Simulation summary

Formula & Symmetry & System & Functional & Result \\
\hline
YSeO3F & P21/c & P replacing O (PO) (3-fold site), 1 in 12 & LDA & theoretical gap between filled and empty levels 0.593 eV \\
stannite-type copper cadmium tin selenide & - & - & HSE06 & theoretical gap between filled and empty levels 0.622 eV \\
ordered Sc0.5In0.125Ga0.375N & P3m1 & neutral N monovacancy (VN) (site 3 of 8), 48-atom cell & HSE06 & theoretical gap between filled and empty levels 0.000 eV \\
gamma-indium monoselenide & R3m & Pd replacing Se (PdSe) (site 1 of 2), 25% Pd & r2SCAN+rVV10 & theoretical gap between filled and empty levels 0.065 eV \\
In5P2AsSb2 & Cm & Si substituting for P, 1 in 6 & r²SCAN & theoretical gap between filled and empty levels 0.000 eV \\
Ga5Al2As2Sb5 & P1 & neutral Al monovacancy (VAl) (next to 4 Sb), 28-atom cell & r²SCAN & theoretical gap between filled and empty levels 0.000 eV \\
AgHgPS4 & Pc & Sb replacing S (SbS) (site 1 of 4), 1 in 16 & HSE06 & theoretical gap between filled and empty levels 1.097 eV; net spin moment of the cell 1 μB; largest spin moment on one atom 0.299 μB \\
In3AlNP3 & R3m & - & HSE06 & theoretical gap between filled and empty levels 0.000 eV \\
TiPtSi & Pnma & Mn replacing Pt (MnPt), 1 in 8 & rMS-RPBEl & theoretical gap between filled and empty levels 0.000 eV \\
ordered Mg0.4Cd0.4Zn0.2S & Imm2 & As replacing S (AsS) (site 5 of 5), 1 in 15 & DD-r2SCANH & theoretical gap between filled and empty levels 1.610 eV; net spin moment of the cell 1 μB; largest spin moment on one atom 0.401 μB \\
SrLa2RuO6 & R-3 & Cl substituting for O, 1 in 24 & PBEsol & theoretical gap between filled and empty levels 0.000 eV \\
NaZnSO4F & C2/c & N replacing O (NO) (site 2 of 2), 1 in 16 & r2SCAN0 & theoretical gap between filled and empty levels 4.077 eV; net spin moment of the cell 1 μB; largest spin moment on one atom 0.563 μB \\